DFT results

When the gas-phase dissociation ZrCpBr3 → ZrCpBr2 + Br is calculated with r²SCAN-D4//ωB97X-D3(BJ) (remark: not checked against measurements), the dissociation energy at 0 K is 4.08 eV.

When c-CeO2(110) (fluorite, Fm-3m, free-standing slab, 8 cation layers) (2 added O (peroxo) per side per 42 Å² cell) is calculated with one-shot HSE06 on r²SCAN+rVV10 orbitals and geometries (remark: not checked against measurements; the k-mesh can miss a band edge), the average ionization potential of the two surfaces is 6.58 eV.

When C2H6 adsorbed on Al-terminated Al3Ta(110) is calculated with r²SCAN+rVV10//rev-vdW-DF2 (remark: the same calculation in rev-vdW-DF2 missed its lab check), the binding energy to the surface (negative if bound) is -0.21 eV and the formation energy ΔE_f with respect to gaseous CH4 and H2 is 0.59 eV.

We ran LDA on antipolar orthorhombic (Pbca) ZrO2 doped with 3.12 cat.% Ba, charge-compensated by oxygen vacancies on 1.56% of the O sites (-2% biaxial strain relative to the polar phase's (001) plane, lowest-energy orientation for this phase, one Zr31BaO63 SQS cell) (remark: not checked against measurements) and found that its smallest of the three pseudocubic lattice parameters is 4.917 Å, its intermediate pseudocubic lattice parameter is 5.127 Å and its longest edge of the pseudocubic cell is 5.238 Å.

We ran r²SCAN+rVV10 on (Zn, Zr)-codoped GaN in the rocksalt structure (8.33% and 8.33% of cation sites, respectively) (cell and ions relaxed to zero stress, single Ga40Zn4Zr4N48 SQS cell) and found that its effective coordination number of gallium is 5.9, its average length of bonds to Ga is 2.113 Å, its effective coordination number of zirconium is 5.9, its average length of bonds to Zr is 2.184 Å, its effective coordination number of zinc is 5.8 and its average length of bonds to Zn is 2.194 Å.

When the point defect Sb_Si in α-quartz silicon dioxide (space group #154) (spin-polarized, total moment 0 μB at charge state +1 and 1 μB at charge state 0) is calculated with DD-r²SCAN (remark: such values missed their lab check), the vertical photoluminescence energy for electron capture at charge +1 is 3.17 eV, the optical ionization energy (vertical) for electron detrapping from charge 0 is 7.53 eV, the E_em^vert (h⁺ capture, initial q = 0) is 3.05 eV and the E_abs for hole photoemission to the valence band from q = +1 (vertical) is 7.41 eV.

We ran HSE06 on r²SCAN geometries on an O atom (bonded to 2 In and 1 Ga; 2.94 Å from the defect) at an O vacancy holding two H (charge +2; as one H on metal and a hydroxyl; the missing O was bonded to 1 In, 1 Ga and 1 Zn; nearest metals Ga at 1.8 Å, In at 2.1 Å, Zn at 2.6 Å, Ga at 3.1 Å and Zn at 3.8 Å) in InGaZnO4 (amorphous, low density, 4.75 g/cm³) (remark: such values missed their lab check; a learned potential made the glass) and found that its ¹⁷O QCC (C_Q) is 5.56 MHz.

We ran ωB97M-V/C-PCM//B3LYP-D4 on the aqueous oxidation of the Ge-H bond of Ge(GeH3)(OH)2-H (a cluster model of germanium) by HO2⁻ (3 further explicit waters, etchant at 1 mol/L, multistep oxidation) (remark: this method missed its lab check; probably too high, as this functional overestimates saddles with a long O-O bond) and found that its Gibbs free energy of TS2 (H–O bond formation, Ge–H and O–O bond cleavage) relative to the separated reactants at 25 °C is 94.5 kJ mol⁻¹.

We ran PBE0-D3(BJ)//ωB97X-D3(BJ) on the gas-phase dissociation TiMe4 → TiMe3 + CH3 (remark: not checked against measurements) and found that its dissociation energy at 0 K is 2.60 eV.

We ran PBEsol at r²SCAN's lattice on Hf on Al's site next to N on O's site in alpha-Al2O3 (space group R-3c) (charge 0, C1 symmetry, local vibrational mode: the only one) (remark: its lab check passed, but had no case like this; the structure may be metastable in r2SCAN; may lie within the host's longitudinal optical band) and found that its ν_harm is 906 cm⁻¹.

We ran r²SCAN+rVV10 on pseudomorphic Os/Fe(100) and found that its biaxial misfit strain relative to fcc (100) at equal atomic volume (tensile positive) is 5.7 %.

When an O atom (bonded to 3 Ga; 1.85 Å from the defect) at an O vacancy (charge +2; the missing O was bonded to 3 Ga; nearest metals Ga at 2.0 Å, Ga at 2.1 Å, Ga at 2.2 Å, Ga at 2.9 Å and Ga at 3.5 Å) in amorphous oxide with a metal composition of In:Ga:Zn = 1:4:1 is calculated with HSE06 on r²SCAN geometries (remark: such values missed their lab check; a learned potential made the glass; includes a lasting rearrangement of the glass), the ¹⁷O QCC (C_Q) is 5.64 MHz.

When interstitial N at the Σ3 (112)[1-10] symmetric tilt grain boundary in L12 Al3Sc (solute coverage of one atom per 1.64 nm²) is calculated with RPBE (remark: not checked against measurements; the cut leaves faces that lie above the crystal's plain ones), the Rice-Wang change in cleavage work per impurity atom (negative when embrittling), impurity at its minimum-energy site on either cleaved surface is -0.47 eV.

We ran scalar-relativistic r²SCAN on an isolated Ca⁰–Sn⁰ atom pair (putative electronic ground state) and found that its gap from the lowest to the next electron configuration found with the atoms 0.35 Å apart is 0.58 eV, its gap from the lowest to the next electron configuration found with the atoms 0.4 Å apart is 0.36 eV, its gap from the lowest to the next electron configuration found with the atoms 0.45 Å apart is 0.96 eV, its gap from the lowest to the next electron configuration found with the atoms 0.6 Å apart is 0.29 eV, its gap from the lowest to the next electron configuration found with the atoms 0.9 Å apart is 0.17 eV and its gap from the lowest to the next electron configuration found with the atoms 1.1 Å apart is 0.01 eV.

When the ligand transfer F* + Si(CH3)4 → CH3* + SiF(CH3)3, which hands CH3 to a top In atom (originally bonded to 3 O and 3 F) on fluorinated (111) facet of bixbyite In2O3 carrying 3.4 F per square nanometre (in-plane supercell area: 1.78 nm2) is calculated with r²SCAN+rVV10, the bond distance of the new C–In bond in the final state is 2.20 Å.

When the point defect N_i in V (vanadium) (space group #229) (preferred site, N with 6 V nearest neighbors, NH3 as N source and H2 as by-product) is calculated with RPBE on rescaled r²SCAN geometries (remark: the same calculation in r2SCAN missed its lab check on heats of solution; run without spin, though r2SCAN would give the crystal moments), the dissolution energy neglecting zero-point vibrations is -1.64 eV and the solution energy including r2SCAN zero-point energy is -2.03 eV.